DFT results

We ran WC on Ir2AsPO8 [Imm2, no. 44] (remark: doubtful: it includes the strain energy of another functional's geometry) and found that its mixing enthalpy with respect to I41md IrAsO4 and I41md IrPO4 is 11.76 meV atom⁻¹.